Computed values

DSH predicts that Zn2ScGa3O8 (R-3m) has a calculated smallest direct gap of 5.790 eV.

r2SCAN+rVV10 predicts that Ba3MoO6 (R-3) has a calculated smallest direct gap of 2.786 eV.